When nitrogen interstitial in the subsurface region of Rh(111) (weakest-bound N at 5.3 atoms/nm² (3/cell), most stable site at 2.15–4.3 Å depth, others still adsorbed) is calculated with r²SCAN+rVV10 on rescaled rev-vdW-DF2 geometries (remark: the same calculation in rev-vdW-DF2 missed its lab check on pure metals; the slab may have a lower magnetic state), the energy relative to N on the surface is 1.93 eV.